We ran PET-OMat-S (machine-learned potential) on Co₂PtPdSi₂ (P4̄m2) and found that its volume is 13.9 Å³ per atom.

When Cs2GeClBr3 (Immm) is calculated with WC, the volume is 36.7 Å³ per atom.